Computed values

Calculations on a complex of a sulfur substitutional on oxygen and a tin substitutional on hafnium in monoclinic HfO₂ with HSE06 hybrid DFT (remark: a level of S_O–Sn_Hf may be missing; shallow levels aren't counted) yield a lowest stable charge of -2 e.